With r²SCAN, we obtain for a neutral Se vacancy in NaGaSe2 [I4/mcm] (32-atom cell, from the pure elements) an energy of formation of 2.81 eV.

With r²SCAN, we obtain for a neutral O vacancy in ZrO2 [P42/nmc] (24-atom cell, Zr-rich) an energy of formation of 0.69 eV.